Computed values

Li4TcO4 [P-1, #2] / HSE06 / computed smallest direct gap 3.22 eV
CsH4F5 [I41/a, #88] / HSE06 / computed energy band gap 9.57 eV
Sr3Sn2O7 [I4/mmm, #139] / r2SCAN / r²SCAN bandgap excluding SOC 2.96 eV
Sr2AuAl4Si3 [P-4m2] / r2SCAN / Al–Si nearest-neighbor distance 2.57 Å / Au–Al nearest-neighbor distance 2.58 Å / Sr–Au nearest-neighbor distance 3.35 Å
La8GeP3Te4 [R-3m, #166] / r2SCAN+rVV10 / E_form -1.81 eV/atom
RbAgAc2F8 [Pmmm] / r2SCAN / energy separation between the two highest valence bands 0.00 eV
YbClF [P4/nmm] / r2SCAN shifted to the HSE06 gap / static refractive index n(0) 1.86 / optical permittivity ε_opt 3.47 / refractive index at 589 nm 1.91 / Δn(λ → ∞) 0.067 / Δn at 589 nm 0.083 / Vd 23
Sc8C4N [R-3m, #166] / r2SCAN / interband contribution to ε2 at 3 eV 8.4 / interband contribution to ε2 at 5 eV 7.4